{"compound": "MoCoB3", "space_group": "Cmcm", "method": "r2SCAN meta-GGA", "mean atomic volume [Å³/atom]": 8.3}